First-principles data

4H-SnS<sub>2</sub> (No. 186), T = 600 K by r2SCAN+rVV10 => a-axis lattice thermal conductivity of a single 100 nm grain 5.4 W/m-K, lattice thermal conductivity along the b axis within a single 100 nm grain 5.4 W/m-K, single-grain lattice thermal conductivity κ<sub>l</sub> (c axis, 100 nm grain) 0.59 W/m-K
Ca<sub>3</sub>GeN<sub>3</sub> (No. 148), T = 300 K by r²SCAN => a-axis lattice thermal conductivity of a single 100 nm grain 4.5 W/m-K, lattice thermal conductivity along the b axis within a single 100 nm grain 4.5 W/m-K, single-grain lattice thermal conductivity κ<sub>l</sub> (c axis, 100 nm grain) 4.2 W/m-K
Sr<sub>3</sub>(BO<sub>3</sub>)<sub>2</sub> (No. 167), T = 300 K by r²SCAN => a-axis lattice thermal conductivity of a single 100 nm grain 1.3 W/m-K, lattice thermal conductivity along the b axis within a single 100 nm grain 1.3 W/m-K, single-grain lattice thermal conductivity κ<sub>l</sub> (c axis, 100 nm grain) 1.2 W/m-K
Hg<sub>2</sub>P<sub>3</sub>Cl (No. 15), T = 600 K by r²SCAN => a-axis lattice thermal conductivity of a single 100 nm grain 0.70 W/m-K, lattice thermal conductivity along the b axis within a single 100 nm grain 0.60 W/m-K, single-grain lattice thermal conductivity κ<sub>l</sub> (c axis, 100 nm grain) 0.68 W/m-K